OH-terminated α-cristobalite SiO2(101) with 4.9 OH nm⁻² as single silanols, reaction O-H* + Si3H8 → O-SiH2(SiH3)* + SiH4 (first ligand exchange), simulation cell of area 1.63 nm² | HSE06-D3(BJ)//r2SCAN+rVV10 with a ωB97M-V cluster correction (remark: r2SCAN+rVV10 missed its lab check on barriers) | activation barrier (from the adsorbed state): 1.84 eV | transition-state energy (relative to the separated reactants): 1.26 eV | reverse barrier (from the adsorbed products): 2.70 eV | overall barrier (largest rise from any state to a later one, desorption included): 1.84 eV